Computed values

YSc4In2N7 (Cm) / DFT-PBEsol / mean atomic volume 12.0 Å³ per atom
YInN2 (P-3m1) / PET-OMat-S (machine-learned potential) / mean atomic volume 13.9 Å³ per atom
ordered Cd0.5Zn0.5WO4 (P2), under 10 GPa pressure / DFT-PBEsol / mean atomic volume 11.1 Å³ per atom
Ga3As2Sb (P3m1) / MACE-MPA-0 (machine-learned potential) / mean atomic volume 25.7 Å³ per atom